Simulation summary

crystal	system	theory	remark	result
hydroxylated α-cristobalite SiO2(101) (single silanols, 4.9 OH/nm²)	reaction O-H* + BH3 → O-BH2* + H2 (first ligand exchange), 1.63 nm² supercell	RPBE//r2SCAN+rVV10	not checked against measurements	reactant adsorption energy (negative if bound) -0.50 eV; E_rxn (non-interacting reactants to non-interacting products) -1.10 eV; pre-desorption reaction energy E_rxn (vs. separated reactants) -1.08 eV; E_des of the gas-phase product -0.03 eV
H-passivated Ge(001)-(2×1)	reaction Si3H8(g) + H* → Si2H5* + SiH4(g) (exchange with a surface group; the molecule's Si atom gives one of its own H atoms to the leaving group, and takes the surface's) at a surface Ge atom, 2.56 nm² surface cell	ωB97M-V//r2SCAN+rVV10 with a CCSD(T) cluster correction	not checked against measurements	adsorption energy before reaction (negative if bound) -0.61 eV; reaction energy with both reactants and products at infinite separation -0.64 eV; pre-desorption reaction energy, from separated reactants to adsorbed products -0.88 eV; desorption energy of the gas-phase product 0.24 eV
NH2/H-terminated Si(100)-(2×1) (one of each per dimer, all NH2 on one side of the row)	etch step (*Si)2(*SiH)Si(NH2) + HF(g) → (*Si)(*SiH)SiF(NH2) + *SiH (HF breaking the Si-Si back bond), 1.18 nm² surface cell	HSE06-D3(BJ)//r2SCAN+rVV10 with a ωB97M-V cluster correction	not checked against measurements	reactant adsorption energy (negative if bound) -0.70 eV; product energy minus the sum of the isolated reactant energies -0.75 eV
otherwise clean GaN(10-10) surface	reaction H2O(g) + Cl* → OH* + HCl(g) (exchange with a surface group; the molecule's H atom bonds to the surface group's Cl atom, and the rest of the molecule stays on the surface) at a surface Ga atom, co-adsorbed H on an adjacent N, slab supercell with 1.32 nm² surface area per side	HSE06-D3(BJ)//r2SCAN+rVV10	not checked against measurements	adsorption energy before reaction (negative if bound) -1.66 eV; reaction energy with both reactants and products at infinite separation 1.21 eV
amorphous Si2N2O with surface concentrations [NH2] = 1.7 nm⁻², [OH] = 3.4 nm⁻² and [NH] = 3.4 nm⁻²	etch step (*N)(*O)2Si(NH2) + HF(g) → (*O)2SiF(NH2) + *NH (HF breaking the Si-N back bond, with a neighbouring group of the surface as the proton's relay), at the Si atom initially bonded to two O (1.63, 1.64 Å) and two N (1.71, 1.72 Å), 1.72 Å bond cleaved, 1.18 nm² surface cell	r2SCAN+rVV10	not checked against measurements; one patch of a glass that a learned potential made; one site of one small amorphous model; the surface is metastable, as it has a lower form	reactant adsorption energy (negative if bound) -0.99 eV; reaction energy at the most favourable site found (product relative to separated reactants) -0.68 eV
β-Si3N4(0001) bearing 6.0 NH2 groups and 6.0 NH groups per nm²	reaction N-H* + V(NMe2)4 → N-V(NMe2)3* + HNMe2 (first ligand exchange), 1.50 nm² surface cell	rev-vdW-DF2//r2SCAN+rVV10	not checked against measurements	adsorption energy before reaction (negative if bound) -0.52 eV; reaction energy with both reactants and products at infinite separation -0.01 eV; best-site reaction energy including product desorption, from separated reactants to separated products (best of the sites found) -0.12 eV; pre-desorption reaction energy, from separated reactants to adsorbed products 0.79 eV
bare GaAs(110) surface	reaction As(CH3)3(g) → As(CH3)2* + CH3* (dissociative adsorption; As(CH3)2 goes to the As atom and CH3 to the Ga atom) at two bonded surface atoms (bare Ga and bare As), 1.35 nm² surface cell	r2SCAN+rVV10	not checked against measurements	adsorption energy before reaction (negative if bound) -1.19 eV; reaction energy with the separated reactants as the zero of energy, to the product -1.04 eV
surface-hydroxylated m-HfO2(-111), θ(terminal OH) = 2.3 nm⁻², θ(bridging OH) = 2.3 nm⁻²	etch step HBr(g) → Br (on 1 Hf) + H (on 1 O), with the surface's H-O formed, and O-H parted (HBr splitting its H-Br bond, starting over Hf and O), 1.31 nm² surface cell	ωB97M-V//r2SCAN+rVV10	not checked against measurements	adsorption energy before reaction (negative if bound) -0.55 eV; reaction energy with the separated reactants as the zero of energy -1.72 eV
bare AlN(10-10) surface	reaction NH3(g) → NH2* + H* (dissociative adsorption; NH2 goes to the Al atom and H to the N atom) at two top atoms that face each other across a trough (bare Al and bare N), 1.23 nm² surface cell	RPBE//r2SCAN+rVV10	not checked against measurements	adsorption energy before reaction (negative if bound) -1.37 eV; reaction energy with the separated reactants as the zero of energy, to the product -1.51 eV
otherwise hydrogen-terminated 4H-SiC(11-20) surface	reaction SiCl3CH3(g) → SiCl2CH3* + Cl* (dissociative adsorption; SiCl2CH3 goes to the C atom and Cl to the Si atom) at two bonded surface atoms (bare Si and bare C), 1.07 nm² supercell	HSE06-D3(BJ)//r2SCAN+rVV10	not checked against measurements	reactant adsorption energy (negative if bound) -0.83 eV; E_rxn of the product vs. separated reactants -1.81 eV